LaAsP2 (space group C2/m) was studied in DFT (PBEsol), where its unit-cell edge length a equals 9.082 Å, its cell parameter along the b axis equals 7.291 Å, its c-axis lattice parameter equals 5.385 Å, its crystal density equals 5.559 g/cm^3, its mean nearest-neighbour distance equals 2.491 Å and its β angle of the conventional unit cell equals 112.4 °. Within LAK, the calcium silver germanide CaAgGe (space group P$\bar{6}$2m) (remark: doubtful: it includes the strain energy of another functional's geometry) is found to have an E$_{f}$ of -0.32 eV per atom. Within MACE-MPA-0 (machine-learned potential), the Fe-Co compound Fe$_{3}$Co$_{2}$ (space group Fmmm) (-1% isotropic strain within the (100) plane) is found to have a volume of 11.6 Å³ per atom. Within DFT (PBE), the palladium niobium selenide Pd$_{3}$Nb$_{2}$Se$_{8}$ (space group Pbam) (-2.4% isotropic strain within the (010) plane) is found to have a calculated E$_{g}$ (direct) of 0.390 eV. AsGa$_{3}$Sb$_{2}$ (space group I$\bar{4}$m2) was studied in DFT (PBEsol), where its bulk modulus B equals 56 GPa. Zr12Mn5Bi (space group Immm) was studied in DFT (PBE), where its unit-cell edge length a equals 8.724 Å, its cell parameter along the b axis equals 8.863 Å and its c-axis lattice parameter equals 9.440 Å. magnesium metagermanate (space group C2/m) (+1.5% isotropic strain within the (001) plane) was studied in DFT (PBEsol) (remark: doubtful), where its hole eff. mass (directional harmonic avg.) equals 1.297 mₑ. Within WC, the Co-Ni compound Co$_{2}$Ni$_{5}$ (space group Immm) (uniaxially strained by +2% along [100]) is found to have a N(E) within ~0.2 eV of E$_{F}$ of 1.289 states/eV per atom, a spin polarization P close to the Fermi level of -74.87 % and a maximum local spin moment of 1.631 Bohr magnetons. the copper indium gallium oxide Cu$_{3}$In$_{2}$GaO$_{6}$ (space group P$\bar{3}$m1) was studied in DFT (PBEsol), where its isotropic shear modulus μ (Hill approximation) equals 40.21 GPa, its VRH Young's modulus equals 110.2 GPa, its second-order elastic constant C$_{11}$ equals 180.3 GPa, its second-order elastic constant C$_{12}$ equals 85.32 GPa and its second-order elastic constant C$_{13}$ equals 110.8 GPa. Within DFT (PBE), the Nb-W-Zn compound Nb$_{3}$W$_{3}$Zn$_{4}$ (space group Amm2) (-3.6% isotropic strain within the (010) plane) is found to have a maximum first-shell bond length around niobium of 2.933 Å and a strain component in the direction normal to (010) of 3.140 %. Within MACE-MPA-0 (machine-learned potential), the tungsten chromium oxide WCrO$_{6}$ (space group P4/mmm) is found to have a lowest zone-center optical phonon frequency (negative if imaginary) of -456.0 cm⁻¹. Within DFT (PBE), Fe3N (space group P6322) (remark: doubtful) is found to have a crystal density of 7.369 g/cm^3. In experiments on it, the density is 7.36 g/cm³. Within B3LYP, the indium aluminum arsenide In$_{2}$AlAs$_{3}$ (space group P3m1) is found to have a calculated E$_{g}$ (direct) of 1.448 eV. A free-standing 2D crystal of PbSe$_{2}$TeZr was studied in DFT (LDA) (remark: doubtful), where its CBM depth below vacuum equals 6.03 eV. the indium aluminum nitride In$_{3}$AlN$_{4}$ (space group R3m) was studied in GFN1-xTB (tight binding), where its second-order elastic constant C$_{44}$ equals 29.38 GPa, its Poisson's ratio ν$_{H}$ in the Hill approximation equals 0.322, its calculated Vickers hardness (empirical relation) equals 4.881 GPa, its polycrystalline P-wave velocity equals 4.724 km s⁻¹, its transverse sound velocity v$_{t}$ of the polycrystalline aggregate equals 2.421 km s⁻¹ and its elastic Debye temperature θ$_{D}$ equals 319.8 K. the rubidium cadmium antimonide RbCdSb (space group P4/nmm) ((001) in-plane biaxial strain of +2.4%, no out-of-plane cell relaxation) was studied in DFT (LDA), where its lowest zone-center optical phonon frequency (negative if imaginary) equals 41.86 cm⁻¹.